Simulation summary

According to r²SCAN, SnSi5C6 in R3 (-1% uniaxial strain along [0001]) has a unit-cell edge length a of 5.472 Å, a c-axis lattice parameter of 15.38 Å, a density ρ of 4.138 g/cm^3, an average distance from each atom to its closest neighbor of 1.900 Å, a distance from silicon to the closest atom in its first coordination shell of 1.857 Å and a maximum first-shell Si–neighbour separation r_max of 1.956 Å.

According to LDA, RuTi2O6 in P312 has a density of states within about 0.2 eV of the Fermi energy of 0.510 states/eV per atom, a spin polarisation near the Fermi level of -22.14 % and a maximum spin magnetic moment on a single atom of 1.013 Bohr magnetons.